{"compound": "scandium platinum zinc silicide Sc3PtZn3Si2", "space_group": "P31m, trigonal", "method": "DFT-LDA", "density of states within about 0.4 eV of the Fermi level [states/eV per atom]": 0.417}
{"compound": "LaRhAgGa2", "space_group": "P4/nmm", "system": "(100) surface, 6.5 Å film", "method": "r²SCAN", "density of states within about 0.2 eV of the Fermi level [states/eV per atom]": 0.536}
{"compound": "indium bismuth telluride InBi3Te4", "space_group": "I4/mmm, tetragonal", "system": "(100)-oriented surface, 6.4 Å thick", "method": "HSE", "theoretical band gap [eV]": 0.00}
{"compound": "ZrAsS (100) surface", "space_group": "Immm, orthorhombic", "system": "8.9 Å thick", "method": "r²SCAN+SOC", "work function [eV]": 4.19}
{"compound": "HfTi6SiC4", "space_group": "P-6m2, hexagonal", "system": "V_Ti⁰ (site 2 of 3), 48-atom host supercell, chemical potentials taken from the elemental phases", "method": "r²SCAN", "formation energy [eV]": 4.88}
{"compound": "hafnium titanium gallium nitride Hf3Ti9Ga4N2", "space_group": "Fmmm, orthorhombic", "method": "r²SCAN", "formation energy [eV per atom]": -0.71}
{"compound": "RuRhPt2Al4", "space_group": "P4mm", "system": "Mn substituting for Ru, 1 in 4", "method": "GGA-PBEsol", "density of states within about 0.4 eV of the Fermi level [states/eV per atom]": 0.369, "spin polarisation near the Fermi level [%]": -19.01, "net spin moment of the cell [μB]": 1.046, "largest spin moment on one atom [μB]": 1.270}
{"compound": "In4GaP2Sb3", "space_group": "C2", "method": "r²SCAN", "volume [Å³ per atom]": 29.9}
{"compound": "InGa4BP6", "space_group": "P1, triclinic", "system": "Pb_Ga (site 1 of 4), 1 in every 8 substituted", "method": "PBEsol+D3(BJ)", "remark": "doubtful: it includes the strain energy of another functional's geometry", "substitution energy [eV]": 2.17}
{"compound": "VWRhPt", "space_group": "Pmmm", "system": "Re substituting for W, 1 in 8", "method": "HSE", "density of states within about 0.4 eV of the Fermi level [states/eV per atom]": 0.405}
{"compound": "K3ReC4N4O2", "space_group": "P-1, triclinic", "system": "B_C (site 1 of 2), 1 in every 8 substituted", "method": "GGA-PBEsol", "net spin moment of the cell [μB]": 1, "largest spin moment on one atom [μB]": 0.215}
{"compound": "magnesium manganese telluride MgMn2Te4", "space_group": "I4_1/amd, tetragonal", "system": "V_Mg⁰, 28-site supercell", "method": "r²SCAN", "density of states within about 0.4 eV of the Fermi level [states/eV per atom]": 0.397, "spin polarisation near the Fermi level [%]": 91.05, "net spin moment of the cell [μB]": 30, "largest spin moment on one atom [μB]": 4.228}